Computed values

compound	case	functional	remark	result
alpha-gallium(III) nitride	substitutional lithium on the gallium site complexed with an interstitial fluorine atom, charge -1, atom: F with 1 N at 1.49 Å and 1 Li at 1.75 Å, part of the defect	PBEsol ΔSCF on r2SCAN geometries	such values missed their lab check, which had only other elements	F 1s binding energy minus that of fluorine substituting for nitrogen in charge state +2 -1.52 eV
Hf interstitial in a-TiB2	relaxed from the largest voids, site-averaged	r2SCAN meta-GGA	a learned potential made the glass	net Bader charge on Hf in the relaxed resting position 1.51 e; atomic volume of Hf at its relaxed site from Bader analysis 13.1 Å^3; magnetic moment of Hf at rest (not at a saddle point) 0 Bohr magnetons; shortest interatomic distance from Hf after relaxation 2.34 Å
Cu (fcc) sigma-7 (321)[-111] symmetric tilt grain boundary with In solute	one segregated atom for every 0.96 nm² of boundary	r2SCAN meta-GGA	not checked against measurements	surface segregation energy from a substitutional site in bulk Cu, solute left at its as-cleaved site (negative if bound) -1.20 eV
the gas-phase protolysis Al(CH3CH(CH3)O)(CH3)2 + PH3 → Al(CH3)2(PH2) + CH3CH(CH3)OH	-	ωB97X-D3(BJ)	-	ΔS_r(T = 298 K, P = 1 bar) 24.8 J/(mol K); zero-point energy correction to the reaction enthalpy 6.6 kJ/mol